First-principles data

[revTPSS] Na2MgHgF6 (R3) (remark: doubtful: it includes the strain energy of another functional's geometry): heat of formation = -2.54 eV per atom
[DD-r²SCANH] SeP2O6F2 (P-3): calculated lowest direct bandgap = 6.848 eV
[r²SCAN+D3(BJ)] Ba2MgSbO6 (Fm-3m): heat of formation = -2.53 eV per atom
[LDA] TiMoCAs (P63mc): electronic DOS in a window of about ±0.2 eV centered on the Fermi energy = 0.495 states/eV per atom